Calculated properties

crystal & symmetry & system & theory & remark & result \\
\hline
short-circuited TiN(111)/Pca2_1-Hf$_{0.5}$Zr$_{0.5}$O$_{2}$(001)/TiN(111) heterostructure with each electrode terminated by its Ti plane & - & 8 cation planes thick, ordered alloy, rock-salt TiN strained to fit the film, abrupt single-domain model, polarization counted from cubic fluorite, with Pt in place of the metal of the electrode's first plane at its top interface & r2SCAN+rVV10 & not checked against measurements; an electrode reconstructed & difference in average electron barrier height of the two interfaces (polarization up minus down) 0.39 eV; energy asymmetry between the polar states, E(P$_{up}$) − E(P$_{down}$) -2.23 J/m2; top-electrode voltage needed to cancel the built-in energy bias between the two polarities, to first order 2.29 V \\
m-HfO$_{2}$($\bar{1}$11) surface without adsorbates & - & band of the antisymmetric Hf-O stretch of O bonded to three Hf (mixed with the antisymmetric Hf-O stretch of O bonded to two Hf; skeletal bend at Hf bonded to seven O; one mode per cell) at the reacting site after the step HfCl3* → HfCl2* + Cl* (earlier: HfCl4 dissociates at its bond to Cl), in-plane cell area of 1.3 nm² & r2SCAN+rVV10 & the product may have lower forms & average length of the bonds undergoing the stretching vibration 2.047 angstrom; bond-parallel Cartesian force constant k$_{∥}$ between the two bonded atoms 8.4 eV/Å² \\
4H-SiC & P6$_{3}$mc, #186 & silicon-site beryllium neighboring silicon-site phosphorus, 4H polytype, charge 0, spin 1/2, on the hexagonal site of Si and the quasi-cubic site of Si, about C1 symmetry, nucleus: Si with 4 C at 1.86 to 1.90 Å, 1.86 Å from the atom with the most spin, the 3rd highest in isotropic coupling's size of 3 such & DD-PBE0 on HSE06 geometries & - & Voronoi atomic spin population ρ 0.004 electrons \\
near-interface O interstitial at Al$_{2}$O$_{3}$ on Al$_{0.25}$Ga$_{0.75}$N(0001) & - & 5.9 Å into the Al0.25Ga0.75N from interface 1, the Ga face, (0001), of Al0.25Ga0.75N against Al2O3, bonded to 1 Al + 3 Ga at charge +2, bonded to 1 Al + 2 Ga at charge -2, Fermi level at the VBM of Al0.25Ga0.75N, against O2 molecules & DFT-HSE06 & one site in one model; its depth differs with its charge; not checked against measurements & formation energy (q = -2) 7.40 eV \\
dissociation of adsorbed N$_{2}$O into NO* and N* on Ru(0001) bearing 1.3 2,3-dimethyl-1,3-butadiene per nm² & - & 1.59 nm² cell, dmbd: 2,3-dimethylbutadiene & harmonic transition-state theory on RPBE//rev-vdW-DF2 & - & log10(k$_{f}$/s⁻¹) at 200 °C 12.8; log10(k$_{f}$/s⁻¹) at 300 °C 12.8; log10(k$_{f}$/s⁻¹) at 400 °C 12.9; log10(k$_{rev}$/s⁻¹) at 300 °C, per site at unit coverages -6.9; decadic logarithm of the reactive sticking coefficient at 300 °C in the absence of blocking by the layer -1.9 \\
cubic BP & F$\bar{4}$3m, #216 & V_P at the (111) CTB (coherent twin boundary), rotation twin, charge state +1, relative to the same bulk site on the lower-energy side of the polar boundary & HSE06 on r2SCAN geometries (VASP) & not checked against measurements; uncertain by about 0.005 eV from the potential step across the fault & segregation energy in a hexagonally stacked layer 1.0 Å from the fault centre towards the cation face 0.144 eV; site energy E$_{site}$ in cubic (ABC) stacking at a distance of 1.6 Å from the central plane of the fault in the anion-face direction 0.084 eV; site energy E$_{site}$ in cubic (ABC) stacking at a distance of 4.3 Å from the central plane of the fault in the anion-face direction 0.012 eV \\
AlN (aluminum nitride) & - & nitrogen-site sulfur neighboring aluminum-site zinc, charge +1, spin 1/2, about Cs symmetry, nucleus: N with 4 Al at 1.89 to 1.90 Å, 2.91 Å from the atom with the most spin, mean of 2 alike & DFT-HSE06 & - & ¹⁴N isotropic hyperfine coupling constant 2.74 MHz; dipolar hyperfine coupling T of ¹⁴N (A∥ = A$_{iso}$ + 2T) 2.98 MHz; e²Qq/h (¹⁴N) 0.34 MHz; asymmetry of the EFG tensor 0.17; Voronoi atomic spin population ρ 0.053 electrons; integrated s spin density inside the atomic PAW sphere 0.002 electrons \\
α-cristobalite SiO2(101) with 4.9 single silanols per nm² & - & reaction Y-O-H* + Sn(NMe2)4 → Y-O-Sn(NMe2)3* + HNMe2 (next cycle's ligand exchange; following O-H* + YCp3 → O-Y(C5H5)2* + CpH and then O-Y(C5H5)2* + H2O → O-Y(C5H5)(OH)* + CpH and then O-Y(C5H5)(OH)* + H2O → O-Y(OH)2* + CpH; the grafted Y is bonded to three O and one OH of the surface), 1.63 nm² cell & r2SCAN+rVV10 & a surface group had already gained or lost an atom, unlike in the equation; the starting fragment isn't quite the equation's & top of the slab's occupied states referenced to vacuum before the step -6.87 eV; vacuum-referenced LUMO level of the slab prior to the reaction -1.23 eV; transition-state shift in the cell's outward dipole with respect to the surface before the reaction step 0.24 e Å \\
amorphous In-Zn oxide (In:Zn = 1:1) & - & O atom (bonded to 2 In and 2 Zn; 3.05 Å from the defect) at an O vacancy (charge 0; the missing O was bonded to 3 In and 1 Zn; nearest metals Zn at 1.6 Å, In at 2.0 Å, In at 2.0 Å, In at 2.9 Å and In at 3.1 Å) & DFT-r2SCAN & such values missed their lab check; a learned potential made the glass & nuclear quadrupole coupling constant C_Q of ¹⁷O -3.16 MHz; asymmetry η$_{Q}$ of the quadrupole coupling tensor 0.74 \\
CH$_{3}$OH on (111)-oriented iridium with a preadsorbed MeCp density of 1.9 × 10¹⁴ cm⁻² & - & in-plane cell area 1.61 nm² & optB88-vdW//rev-vdW-DF2 & the same calculation in rev-vdW-DF2 missed its lab check on clean surfaces; the clean surface's cell may differ in width; it binds differently on the clean surface & change in adsorption energy relative to the clean surface (positive = weaker binding) 0.11 eV \\
gaseous Ru(C2Me2)(CO)3 & - & name: (2-butyne)tricarbonylruthenium & G0W0@ωB97X-D3(BJ)//ωB97X-D3(BJ) & not checked against measurements & vertical ionization energy from occupied level 13 (counted from the HOMO, degenerate levels as one) 16.4 eV; vertical ionization energy from occupied level 14 (counted from the HOMO, degenerate levels as one) 18.8 eV; vertical ionization energy from occupied level 15 (counted from the HOMO, degenerate levels as one) 21.7 eV; vertical ionization energy from occupied level 16 (counted from the HOMO, degenerate levels as one) 23.6 eV; vertical ionization energy from occupied level 17 (counted from the HOMO, degenerate levels as one) 24.9 eV; vertical ionization energy from occupied level 18 (counted from the HOMO, degenerate levels as one) 34.5 eV \\
initially bare Mo(211), after adsorbing 16.5 N per nm² & - & removal of one surface atom as Mo(g), 0.97 nm² cell & r2SCAN+rVV10 & not checked against measurements; a rebuilt layer, which a real surface needn't reach; an upper bound; its electronic state is in doubt; r2SCAN+rVV10's magnetism here may be an artefact & ΔE$_{removal}$ at the most favorable site found, with any ligands drawn from the surface 6.62 eV \\
(111) CdF$_{2}$ & - & reaction Cd* + F* + CH3OH(g) → Cd(OCH3)* + HF(g) at a top Cd atom (originally bonded to 7 F), surface area of 1.50 nm² per cell & HSE06-D3(BJ)//r2SCAN+rVV10 & not checked against measurements; a state may be metastable & reaction energy of ligand uptake 0.24 eV \\
hydroxylated wurtzite ZnO(0001) (5.6 bridging OH nm⁻²) & - & reaction O-H* + Zn(iPr)2 → O-Zn(iPr)* + C3H8 (first ligand exchange), A = 1.08 nm² per surface cell & r2SCAN+rVV10 & the polar slab has an unscreened field & QTAIM (Bader) charge of the reacting O atom at the transition state -1.24 e; QTAIM (Bader) charge of the reacting H atom at the transition state 0.42 e; QTAIM (Bader) charge of the reacting Zn atom at the transition state 1.00 e; QTAIM (Bader) charge of the reacting C atom at the transition state -0.28 e \\
bare, unpassivated (100) TiN & - & N atom (in C2H6N; bonded to 2 C, and to 2 Ti of the surface) of the adsorbed product of the step Hf(NMe2)3* → Hf(NMe2)2* + NMe2* (earlier: Hf(NMe2)4 dissociates at its bond to NMe2), at a coverage of 0.86/nm² & RPBE ΔSCF on r2SCAN+rVV10 geometries & its lab check passed, but had no case like this; the program warned about the relaxation's electronic state; the product may have lower forms & N 1s core-level binding energy relative to E$_{F}$ (calibrated against one experimental peak) 397.82 eV; N 1s BE shift from the substrate signal 0.60 eV \\
hydroxylated α-Al2O3(0001), with 15.3 bridging OH per nm² & - & reaction O-AlMe(OiPr)* + N2O → O-Al(OMe)(OiPr)* + N2 (oxidant's insertion; following O-H* + AlMe2(OiPr) → O-AlMe(OiPr)* + CH4; the grafted Al is bonded to one O and one OH of the surface), 1.37 nm² cell & r2SCAN+rVV10 & not checked against measurements & activation energy E$_{a}$ measured from the adsorbed state 1.42 eV; E(TS) − E(separated reactants) 1.03 eV; backward activation energy from the adsorbed product complex 4.49 eV; overall barrier for reaction and desorption, taken as the largest uphill energy difference from any earlier to any later state 1.42 eV \\
Ni(CH3C(CH2)CH3)(tmeda)Cl adsorbed on Al-terminated Ni2Al3(10-11) & - & tmeda: tetramethylethylenediamine & rev-vdW-DF2 & this method missed its lab check; a pose with a barely broken bond is lower; some starts fell apart, so it may be short-lived & E$_{form}$ (ref. Ni(s), CH$_{4}$(g), NH$_{3}$(g), HCl(g), H$_{2}$(g)) 7.12 eV \\
gas-phase dissociative electron attachment e⁻ + LaCp2(SiH3) → LaCp(SiH3) + Cp⁻ & - & - & PBE0-D3(BJ)//ωB97X-D3(BJ) & not checked against measurements & thermochemical threshold at 0 K 2.58 eV \\
GaN (gallium nitride) & - & gallium-site manganese neighboring nitrogen-site phosphorus, charge +1, spin 3/2, about Cs symmetry, nucleus: N with 1 Mn at 1.89 Å and 3 Ga at 1.98 to 1.99 Å, 1.89 Å from the atom with the most spin & DFT-HSE06 & - & p contribution to the site's PAW-sphere spin magnetisation -0.082 electrons \\
reaction Al(C2H5)3(g) + 1/3 [CuCl]3(g) → Cu(s) + Al(C2H5)2Cl(g) + 1/2 C2H4(g) + 1/2 C2H6(g) & - & - & rev-vdW-DF2 & this method missed its lab check, putting depositions too far uphill & ΔE$_{el}$ for the reaction -1.38 eV; Gibbs free energy of reaction at 200 °C and 1 bar partial pressure of each gas -1.74 eV; Gibbs free energy of reaction at 300 °C and 1 bar partial pressure of each gas -1.81 eV; Gibbs free energy of reaction at 400 °C and 1 bar partial pressure of each gas -1.89 eV \\
interstitial C defect in the near-interface region of a SiO$_{2}$/4H-SiC(11$\bar{2}$0) stack & - & depth 0.7 Å in 4H-SiC (interface 2), coordination 1C+3Si for q = +2, 1C+3Si for q = -2 & TASK & one site in one model; includes a wider rearrangement of the stack; the defect moves or rebonds away from this site; not converged with the cell's size; the same calculation in HSE06 missed its lab check & ε(0/-2) − E$_{VBM}$, 4H-SiC 2.05 eV \\
β-ZrF4(-111) & - & reaction Zr* + 4 F* + 4 CH3OH(g) → Zr vacancy + Zr(OCH3)4(g) + 4 HF(g) at a top Zr atom (originally bonded to 6 F), 1.80 nm² cell & rev-vdW-DF2//r2SCAN+rVV10 & r2SCAN+rVV10 missed its lab check on which materials etch & overall reaction energy per atom removed 3.84 eV \\
hexagonal MoC (molybdenum carbide) & P$\bar{6}$m2, #187 & molybdenum-site silicon, chemical potentials bounded by the elemental phases or spontaneous vacancy formation, competing compounds not considered & RPBE on r2SCAN geometries & not checked against measurements & defect formation energy of dissolved Si, Mo-rich chemical potentials, bulk Si reference 3.87 eV; defect formation energy of dissolved Si, C-rich chemical potentials, bulk Si reference 3.51 eV \\
InP (indium phosphide) & - & phosphorus-site carbon neighboring a phosphorus-on-indium antisite, charge 0, spin 1/2, about Cs symmetry, nucleus: In with 4 P at 2.56 to 2.58 Å, 2.58 Å from the atom with the most spin & DD-PBE0 on HSE06 geometries & the isotropic part lacks core polarization & indium-115 isotropic HFC constant 234 MHz; anisotropic ¹¹⁵In hyperfine interaction constant b (A∥ = a + 2b) 11.9 MHz \\